Within PBEsol, the magnesium tin zinc oxide Mg2SnZnO4 (I4mm) is found to have a lattice parameter along the a axis of 3.079 Å, a lattice parameter c of 19.66 Å, a density of 5.287 g cm⁻³, a ⟨dNN⟩ of 2.072 Å, a shortest Zn–neighbor distance in the first coordination shell of 1.972 Å and a longest Zn–X distance (X = first-shell neighbor) of 2.186 Å.